Computed values

SiH3N(CH3)2* → SiH2N(CH3)2* + H* on Co/Si-terminated CoSi(100) with 3.4 preadsorbed N(CH3)2 per nm², slab area 1.17 × 10⁻¹⁴ cm² per cell by harmonic transition-state theory on RPBE//rev-vdW-DF2 (remark: the layer rearranges into a higher form than its reference, and a lower one may exist; may be too fast, as any rise to the separated fragments isn't counted) -> log10 of the reaction probability per collision from the gas (300 °C, if the layer doesn't block it) -13.9
Co in Fm-3m, interstitial P atom, 1 bar P2 atmosphere, ferromagnetic host, assuming solid solution only with no compound formed by PBEsol on rescaled RPBE geometries (remark: not checked against measurements) -> log10 of the solubility in P atoms per host atom (100 °C) -6.3, log10 of the solubility in P atoms per host atom (400 °C) -5.3, log10 of the solubility in P atoms per host atom (800 °C) -4.8
4H-SiC in P63mc, B on C's site next to B on Si's site, 4H polytype, charge -1, Cs symmetry, local vibrational mode: the only one, mainly a stretch of C-B, in a phonon gap by r²SCAN (remark: its lab check passed, but had no case like this) -> harmonic wavenumber 718 cm-1, harmonic wavenumber (¹³C in place of ¹²C at a C 1.70 Å from the defect's B) 703 cm-1
NH2/NH-terminated β-Si3N4(0001) (6.0 NH2 nm⁻², 6.0 NH nm⁻²), band of the antisymmetric Si-N stretch of NH bonded to two Si (one mode per cell) at the reacting site after the step N-H* + MoF6 → N-MoF5* + HF, computational cell 1.5 nm² in area by GGA-PBEsol (remark: such values missed their lab check in r2SCAN+rVV10; other bonds also changed, which the equation doesn't show; the product may have lower forms; less sure, as it couples to atoms that were held) -> harmonic wavenumber 918 cm-1
monoclinic Ga2O3, P at the O position, at the O site with 3 Ga neighbors (average distance 1.91 Å), spin moment 1 μB in the +2 charge state and 0 μB in the +1 charge state, with the +1 charge state in a metastable structure by HSE06 (remark: one charge is never the lowest (negative U); the host also self-traps holes; such values missed their lab check) -> emission width at 0 K (hole capture at charge +1) 0.51 eV
GaAlSb2 in P-4m2, Ge on Sb's site, an ordered alloy by DD-RSH-CAM + a hydrogenic model with r2SCAN's band mass (remark: spin-orbit coupling matters here, and is left out; this method missed its lab check) -> transition level above valence band (0/-1) 0.02 eV, transition level below conduction band (0/-1) 1.14 eV
alpha-GaN, complex of a N vacancy and Mn at the Ga position, charge 0, spin 5/2, about Cs symmetry, nucleus: Ga with 4 N at 1.94 to 1.97 Å, 5.13 Å from the atom with the most spin by PBEsol on HSE06 geometries -> quadrupole coupling eQVzz/h of ⁶⁹Ga 6.49 MHz, net spin on the atom (in its Voronoi cell) 0.006 electrons
α-cristobalite SiO2(101) with a single-silanol surface concentration of 4.9 × 10¹⁴ cm⁻², reaction O-H* + Al(OiPr)3 → O-Al(OiPr)2* + iPrOH (first ligand exchange), simulation box cross-sectional area: 1.63 nm2 by HSE06-D3(BJ)//r2SCAN+rVV10 with a ωB97M-V cluster correction (remark: r2SCAN+rVV10 missed its lab check on barriers) -> activation barrier (from the adsorbed state) 0.35 eV, transition-state energy (relative to the separated reactants) -1.81 eV, reverse barrier (from the adsorbed products) 0.87 eV, overall barrier (largest rise from any state to a later one, desorption included) 0.92 eV